Calculated properties

UAsSe [I4/mmm]
functional: r2SCAN
B0: 84 GPa
experiment: UAsSe (P4/nmm): bulk modulus = 99 GPa

Fe3Co4Si (iron cobalt silicide) [Cmmm]
functional: MACE-MPA-0 (machine-learned potential)
ΔE relative to the P4/mmm configuration: 15.69 meV/atom

WCr2PtC [P4/mmm]
functional: MACE-MPA-0 (machine-learned potential)
ΘD (elastic): 441.7 K

AuInTeSe [P4mm]
functional: SevenNet-0 (machine-learned potential)
remark: without LO-TO splitting
highest-frequency Γ mode without LO–TO splitting: 162 cm⁻¹

LaAuSbBi [Pmm2], uniaxial ε_[001] = -3%, ε⊥ = 0
functional: PET-OMAD-S (machine-learned potential)
E_strain: 6.791 meV/atom
uniaxial stress (tension positive): -2.857 GPa

Ag-Cu-In compound Ag2CuIn2 [I4mm]
functional: vdW-DF-C09
remark: doubtful: it includes the strain energy of another functional's geometry
enthalpy of formation: 0.1 eV/atom

rhombohedral graphite (carbon), [1-100] axis strained uniaxially by +2.4%
functional: LDA
E_strain: 15.70 meV/atom
uniaxial stress (tension positive): 24.12 GPa

MoTi4N5 (molybdenum titanium nitride) [I4/mmm]
functional: r2SCAN
calculated density: 6.181 g cm⁻³
average nearest-neighbor distance: 2.112 angstrom
unit-cell edge length a: 3.004 angstrom
unit-cell edge length c: 21.28 angstrom
⟨d⟩ from the Mo site to its 6 NNs: 2.142 angstrom

HfMoZr4N6 (hafnium molybdenum zirconium nitride) [Pm], [001] axis strained uniaxially by +2.4%
functional: r2SCAN
calculated E_gap: 0.0 eV

L12 Pt3Sn, [111] axis strained uniaxially by -2%
functional: HSE12s
density of electronic states g(E) within roughly 0.2 eV on either side of the Fermi level: 0.227 states/eV per atom
average band velocity magnitude at EF: 3.938 10⁵ m/s
E_strain: 5.119 meV/atom
uniaxial stress (tension positive): -5.047 GPa

arsenic pentachloride [P63/mmc]
functional: HSE06+D3
calculated direct band gap: 2.735 eV

Ba2La2O5 (barium lanthanum oxide) [P21/c]
functional: LDA
remark: doubtful: it includes the strain energy of another functional's geometry
enthalpy of formation: -3.3 eV/atom

orthorhombic perovskite calcium zirconium oxide, +2.4% biaxial strain in (010), no Poisson relaxation
functional: SevenNet-l3i5+D3(BJ) (machine-learned potential)
E_strain: 17.33 meV/atom
average of the two in-plane principal stresses (tension taken as positive): 8.408 GPa

Cu3AsS4 [P-43m]
functional: r2SCAN+D4
density of electronic states g(E) within roughly 0.2 eV on either side of the Fermi level: 0.270 states/eV per atom

NGO [Pnma], +3% equibiaxial strain in (001)
functional: PBE0
remark: doubtful
calculated E_gap: 5.8 eV
experiment: unstrained NdGaO3 (Pnma): band gap = 3.8 eV (single crystal)

In6WO12 [R-3], -0.75% biaxial strain in the (11-20) plane
functional: CAM-B3LYP
calculated direct band gap: 6.886 eV

CsHfI3 (cesium hafnium iodide) [P63/mmc]
functional: r2SCAN
unit-cell edge length a: 8.744 angstrom
unit-cell edge length c: 6.050 angstrom
calculated density: 5.737 g cm⁻³
average nearest-neighbor distance: 3.160 angstrom

Pt-Au compound PtAu8 [I4/mmm]
functional: PET-OMAD-S (machine-learned potential)
enthalpy of formation: 0.0 eV/atom

Nb2SnTe6 [C2/m]
functional: r2SCAN+rVV10
unit-cell edge length a: 17.81 angstrom
b: 3.759 angstrom
unit-cell edge length c: 8.097 angstrom
calculated density: 6.797 g cm⁻³
average nearest-neighbor distance: 2.823 angstrom
β (conventional cell): 105.2 °

Pt-Cu-Al compound Pt2Cu4Al [R3m]
functional: HSE06
density of electronic states g(E) within roughly 0.2 eV on either side of the Fermi level: 0.298 states/eV per atom

C20H8S2 [P21/c]
functional: HSE06+D3(BJ)
calculated direct band gap: 2.565 eV

bismuth oxide fluoride, 2D sheet
functional: PBEsol
enthalpy of formation: -1.8 eV/atom

Cu2CdSiSe3Te [Cm]
functional: r2SCAN
me*: 0.10 m0

Mg2HgZn2S5 (magnesium mercury zinc sulfide) [I-4m2]
functional: r2SCAN
calculated density: 4.084 g cm⁻³
average nearest-neighbor distance: 2.398 angstrom
unit-cell edge length a: 3.944 angstrom
unit-cell edge length c: 28.24 angstrom
⟨d⟩ from the S site to its 4 NNs: 2.428 angstrom

Zr2TiPt4Si4 (zirconium titanium platinum silicide) [Immm], uniaxial ε_[010] = +2.4%, ε⊥ = 0
functional: HSE06
calculated E_gap: 0.0 eV

CrMn3Te8 (chromium manganese telluride) [R-3m]
functional: HSE06
maximum local spin moment: 3.837 μB

bismuth(III) sulfide [Pccn], +1.6% equibiaxial strain in (001)
functional: r2SCAN
unit-cell edge length a: 5.709 angstrom
b: 16.01 angstrom
unit-cell edge length c: 6.605 angstrom
calculated density: 5.657 g cm⁻³
average nearest-neighbor distance: 2.588 angstrom
minimum first-shell distance around Bi: 2.573 angstrom
experiment: unstrained Bi2S3 (bismuthinite, Pnma): density = 6.78 g/cm³

In3S4 (indium sulfide) [C2/m]
functional: PBEsol
remark: without LO-TO splitting
highest-frequency Γ mode without LO–TO splitting: 282 cm⁻¹

Cu-Co-Ni compound CuCo3Ni2 [Amm2]
functional: PET-OMat-S (machine-learned potential)
lowest Γ-point phonon frequency excluding acoustic modes (imaginary reported as negative): 102.5 cm⁻¹

CrWN2 [Cm], -0.75% biaxial strain in the (001) plane
functional: PBEsol
unit-cell edge length a: 4.872 angstrom
b: 2.853 angstrom
unit-cell edge length c: 5.531 angstrom
calculated density: 11.91 g cm⁻³
average nearest-neighbor distance: 2.086 angstrom
minimum first-shell distance around N: 2.075 angstrom

Ti4SnS10 (titanium tin sulfide) [C2/m]
functional: r2SCAN+D3(BJ)
remark: doubtful
me*: 0.70 m0

Hf-Ti-Pt-In compound HfTiPt9In [I4/mmm], at a pressure of 4 GPa
functional: PBEsol
atomic volume: 15 Å^3/atom